DFT results

When C7H6Bi2 in #4 is calculated with rVV10, the incompressibility is 10 GPa.